C6H8Cl4N4Pd (P2_1/c) | r2SCAN+rVV10 | elastic constant C46 5.5 GPa
TlGeS2 (Pnma) | r2SCAN+rVV10 | elastic constant C44 6.7 GPa | elastic constant C55 9.5 GPa | elastic constant C66 9.6 GPa
Ti3Pd4In2 (C2/m) | r2SCAN meta-GGA | elastic constant C46 -27.5 GPa
HgAsP (P1) | r2SCAN meta-GGA | elastic constant C11 48.6 GPa | elastic constant C12 22.7 GPa | elastic constant C13 25.5 GPa | elastic constant C22 53.7 GPa | elastic constant C23 19.9 GPa | elastic constant C33 59.5 GPa
SrSO4 (I41/a) | r2SCAN meta-GGA | elastic constant C11 147 GPa | elastic constant C12 57.8 GPa | elastic constant C13 53.6 GPa | elastic constant C33 116 GPa | elastic constant C44 32.5 GPa | elastic constant C66 28.2 GPa
Cu(SeO2)2(AsF6)2 (C2) | r2SCAN meta-GGA | elastic constant C46 1.2 GPa
Ca2TiMoO6 (P-1) | r2SCAN+U | elastic constant C24 1.2 GPa | elastic constant C25 -2.1 GPa | elastic constant C26 -10.4 GPa | elastic constant C34 -10.9 GPa | elastic constant C35 0.1 GPa | elastic constant C36 0.4 GPa
Sc4Ga2O (P2_1/m) | r2SCAN meta-GGA | elastic constant C44 56.0 GPa | elastic constant C55 43.8 GPa | elastic constant C66 31.3 GPa | elastic constant C15 -31.1 GPa | elastic constant C25 -4.4 GPa | elastic constant C35 31.4 GPa
La6Mg23Sb (Fm-3m) | r2SCAN meta-GGA | elastic constant C11 60.6 GPa | elastic constant C12 29.0 GPa | elastic constant C44 29.5 GPa
Cu2As2Se5 (C2/m) | r2SCAN+rVV10 | elastic constant C46 -2.5 GPa
Ba2Cd2Sb3 (C2/m) | r2SCAN+rVV10 | elastic constant C11 70.5 GPa | elastic constant C12 19.5 GPa | elastic constant C13 21.4 GPa | elastic constant C22 76.5 GPa | elastic constant C23 32.0 GPa | elastic constant C33 63.3 GPa
Ba2Sr2Mg (I4/mmm) | r2SCAN meta-GGA | elastic constant C11 22.0 GPa | elastic constant C12 6.4 GPa | elastic constant C13 9.5 GPa | elastic constant C33 16.3 GPa | elastic constant C44 10.2 GPa | elastic constant C66 7.7 GPa